DFT results

Compound	Space group	Case	Theory	Remark	Result	experiment
Cd₂PH	P-6m2	at 6 GPa	AM05	-	near-Fermi-level density of states (DOS, window half-width ≈ 0.2 eV) 0.081 states/eV per atom	-
IrNiSi	F-43m	-	PBE	-	near-Fermi-level density of states (DOS, window half-width ≈ 0.2 eV) 0.872 states/eV per atom; average electron speed at the Fermi level 3.454 10⁵ m/s	-
B2 WMo	Pm-3m	started as P4/mmm	AM05	-	near-Fermi-level density of states (DOS, window half-width ≈ 0.2 eV) 0.526 states/eV per atom; G_VRH 147.4 GPa; E_VRH 381.1 GPa; C11 534.6 GPa; C12 193.0 GPa; C44 133.5 GPa	-
Zn₃GeO₄	Cm	on the lattice of Sn3GeO4	LDA	doubtful: a control may not isolate what it is meant to, or may not be quite as described	near-Fermi-level density of states (DOS, window half-width ≈ 0.2 eV) 0.131 states/eV per atom	-
Mo2Ru3	R-3m	+2% biaxial strain in the (10-10) plane	revPBE	-	near-Fermi-level density of states (DOS, window half-width ≈ 0.2 eV) 1.227 states/eV per atom	-
CaZnGeSb2	P-6m2	-	rev-vdW-DF2	-	near-Fermi-level density of states (DOS, window half-width ≈ 0.2 eV) 0.331 states/eV per atom	-
LuTaP₂Cl₂	R-3m	at 6 GPa	optB88-vdW	-	near-Fermi-level density of states (DOS, window half-width ≈ 0.2 eV) 0.497 states/eV per atom	-
TaSi3C2Ge2	Cm	-	PBEsol	-	near-Fermi-level density of states (DOS, window half-width ≈ 0.2 eV) 0.254 states/eV per atom	-
BaVS₃	P6₃/mmc	-	r²SCAN	-	near-Fermi-level density of states (DOS, window half-width ≈ 0.2 eV) 0.575 states/eV per atom; spin polarisation near the Fermi level 80.01 %; max. atomic spin moment ms 1.101 Bohr magnetons	-
Co₂FeAl	Fm-3m	-	PBE	doubtful	near-Fermi-level density of states (DOS, window half-width ≈ 0.2 eV) 0.254 states/eV per atom; spin polarisation near the Fermi level 68.71 %	-
GaAlNAs	P3m1	+1.5% uniaxial strain along [0001]	PBE	-	near-Fermi-level density of states (DOS, window half-width ≈ 0.2 eV) 0.112 states/eV per atom; total energy per atom referenced to zero strain 1.947 meV/atom; tension-positive uniaxial stress 2.466 GPa	-
TaWSSe₃	P3m1	-	PBE	-	near-Fermi-level density of states (DOS, window half-width ≈ 0.2 eV) 0.434 states/eV per atom	-
Mo3Si	Pm-3n	on the lattice of Cr3Si	TPSS	doubtful	near-Fermi-level density of states (DOS, window half-width ≈ 0.2 eV) 0.399 states/eV per atom	-
CdPbSe₂	P4mm	at 2 GPa	r2SCAN+rVV10	-	near-Fermi-level density of states (DOS, window half-width ≈ 0.2 eV) 0.123 states/eV per atom	-
CSi₅	P3m1	-	PBEsol	-	near-Fermi-level density of states (DOS, window half-width ≈ 0.2 eV) 0.133 states/eV per atom; G_VRH 56.91 GPa; E_VRH 144.0 GPa; C11 157.4 GPa; C12 53.59 GPa; C13 65.48 GPa	-
ordered In₀.₅Ga₀.₅FeO₃	P-3m1	-0.75% biaxial strain in the (10-10) plane	PBE	doubtful	near-Fermi-level density of states (DOS, window half-width ≈ 0.2 eV) 0.657 states/eV per atom; spin polarisation near the Fermi level -78.07 %; total energy per atom referenced to zero strain -4.317 meV/atom	-
ordered Si₁.₅Ge₀.₅Ta	F222	-	PBE	-	near-Fermi-level density of states (DOS, window half-width ≈ 0.2 eV) 0.616 states/eV per atom	-
TaCrAlC	P-3m1	at 5 GPa	r²SCAN	-	near-Fermi-level density of states (DOS, window half-width ≈ 0.2 eV) 0.367 states/eV per atom	-
LaPd2Ge2	I4/mmm	-	PBEsol	-	near-Fermi-level density of states (DOS, window half-width ≈ 0.2 eV) 0.554 states/eV per atom; direction-averaged ωp 5.029 eV; intraband plasma frequency ωp (E ∥ ab) 4.358 eV; ωp ∥ c 6.156 eV; bulk resistivity × MFP, directional mean 12.01 10⁻¹⁶ Ω m²; resistivity–mean free path product in the basal plane 14.92 10⁻¹⁶ Ω m²	-
Pt2Si	I4/mmm	+1.2% uniaxial strain along [100]	PBEsol	-	near-Fermi-level density of states (DOS, window half-width ≈ 0.2 eV) 0.257 states/eV per atom; average electron speed at the Fermi level 10.22 10⁵ m/s; total energy per atom referenced to zero strain 0.956 meV/atom; tension-positive uniaxial stress 1.805 GPa	-
CuTlO₂	R-3m	-	AM05	doubtful	near-Fermi-level density of states (DOS, window half-width ≈ 0.2 eV) 0.329 states/eV per atom	-
bcc Fe	Im-3m	-	r²SCAN	-	near-Fermi-level density of states (DOS, window half-width ≈ 0.2 eV) 0.667 states/eV per atom; average electron speed at the Fermi level 5.045 10⁵ m/s; spin polarisation near the Fermi level -66.03 %; max. atomic spin moment ms 2.859 Bohr magnetons	ordered moment = 2.2 μB (bcc, for Fe, 0 K, neutron diffraction)
rock-salt AlP	-	-	SCAN	-	near-Fermi-level density of states (DOS, window half-width ≈ 0.2 eV) 0.285 states/eV per atom; average electron speed at the Fermi level 6.401 10⁵ m/s; energy difference ΔE with respect to the wurtzite phase 360.1 meV/atom	-
ordered Cd₀.₅Zn₀.₅Se₀.₅Te₀.₅	R3m	on the lattice of PbZnSeTe	LDA	-	near-Fermi-level density of states (DOS, window half-width ≈ 0.2 eV) 0.411 states/eV per atom; average electron speed at the Fermi level 4.242 10⁵ m/s	-
Bi2FeAlO6	C2/m	-	SCAN	-	near-Fermi-level density of states (DOS, window half-width ≈ 0.2 eV) 0.124 states/eV per atom; spin polarisation near the Fermi level -47.46 %	-
ErNbMo2	P2/m	-	PBEsol	-	near-Fermi-level density of states (DOS, window half-width ≈ 0.2 eV) 1.796 states/eV per atom; average electron speed at the Fermi level 2.218 10⁵ m/s; spin polarisation near the Fermi level -48.27 %; max. atomic spin moment ms 2.578 Bohr magnetons	-
MnCo₃PtNi₃	P-4m2	-	WC	-	near-Fermi-level density of states (DOS, window half-width ≈ 0.2 eV) 1.502 states/eV per atom; spin polarisation near the Fermi level -18.58 %; max. atomic spin moment ms 2.580 Bohr magnetons	-
PbGe2C	R3m	on the lattice of SnGe2C	r²SCAN	-	near-Fermi-level density of states (DOS, window half-width ≈ 0.2 eV) 0.064 states/eV per atom	-
Fe₄C	P-43m	-	PBE	doubtful	near-Fermi-level density of states (DOS, window half-width ≈ 0.2 eV) 0.981 states/eV per atom	-
CdI2-type TiTe₂	-	+2.4% uniaxial strain along [1-100]	LDA	-	near-Fermi-level density of states (DOS, window half-width ≈ 0.2 eV) 0.460 states/eV per atom; average electron speed at the Fermi level 4.336 10⁵ m/s; total energy per atom referenced to zero strain 3.654 meV/atom; tension-positive uniaxial stress 1.872 GPa	-
Ba₂FeNbO₆	P4/mmm	+2.4% biaxial strain in the (001) plane	PBEsol	-	near-Fermi-level density of states (DOS, window half-width ≈ 0.2 eV) 0.277 states/eV per atom; spin polarisation near the Fermi level -34.54 %; max. atomic spin moment ms 3.441 Bohr magnetons; total energy per atom referenced to zero strain 13.11 meV/atom; mean in-plane stress (negative in compression) 6.554 GPa	-
TiVCN	R3m	-	LDA	-	near-Fermi-level density of states (DOS, window half-width ≈ 0.2 eV) 0.412 states/eV per atom; average electron speed at the Fermi level 4.351 10⁵ m/s	-